First-principles data

BeCdSeTe in Pmm2, No. 25 / PBEsol+D3(BJ) (remark: doubtful: it includes the strain energy of another functional's geometry) / ΔE_mix vs. P4̄m2 Be₂SeTe and P4̄m2 Cd₂SeTe 57.39 meV/atom
Be₃CdSe₂Te₂ in Fmm2, No. 42 / PBEsol+D3(BJ) (remark: doubtful: it includes the strain energy of another functional's geometry) / ΔE_mix vs. P4̄m2 Be₂SeTe and P4̄m2 Cd₂SeTe 36.74 meV/atom